(110)-oriented Pb₃SnS₂Se₂ surface (space group P4/mmm, tetragonal), thickness t = 8.9 Å / PBEsol / calculated smallest direct gap: 0.479 eV
(110)-oriented NbReS₂Te₂ surface (space group Imm2, orthorhombic), thickness t = 5.1 Å / HSE06 (remark: doubtful) / calculated smallest direct gap: 0.656 eV
BaZnOS (barium zinc oxysulfide) (space group Pca2₁, orthorhombic), (110) surface plane, thickness t = 10.2 Å / sX-LDA / calculated smallest direct gap: 2.668 eV
CsAc2F7 (space group Cmmm) / r2SCAN+SOC / calculated smallest direct gap: 6.254 eV
ZrP₂O₆F₂ (space group P-3m1, trigonal), freestanding sheet, thickness of 2 layers / vdW-DF2 / calculated smallest direct gap: 3.874 eV
Sn6S2SeTe3 (space group C2/m), (010) surface, 12.9 Å film / BEEF-vdW / calculated smallest direct gap: 0.772 eV
(010)-oriented Pb₄SnS₂Se₃ surface (space group Cm, monoclinic), thickness t = 4.2 Å / PBEsol / calculated smallest direct gap: 1.429 eV
CdZn4SeTe4 (space group Imm2), (100) surface, 8.6 Å film / HSE06 / calculated smallest direct gap: 2.556 eV
(11-20)-oriented BaCaAs₂ surface (space group P-6m2, hexagonal), thickness t = 9.4 Å / HISS+SOC / calculated smallest direct gap: 0.761 eV
Ta₃O₇F (space group Cmmm, orthorhombic) / HISS / calculated smallest direct gap: 5.264 eV
Ag₃AsS₄ (silver thioarsenate) (space group Pmn2₁, orthorhombic), (100) surface plane, thickness t = 3.9 Å / LDA / calculated smallest direct gap: 1.441 eV
ZrF4 (space group P21/c), (001) surface, 7.7 Å film / sX-LDA / calculated smallest direct gap: 7.292 eV